First-principles data

H interstitial close to the Si(001)/HfO2 interface, 0.2 Å into the Si from interface 1, the upper (001) face of Si against HfO2, bonded to 1 O at charge +1, bonded to 2 Hf at charge -1 by r²SCAN (remark: one site in one model; one charge is only metastable; its depth differs with its charge; the same calculation in HSE06 missed its lab check) => Fermi energy relative to the Si VBM at which charge states +1 and -1 are equally stable 1.10 eV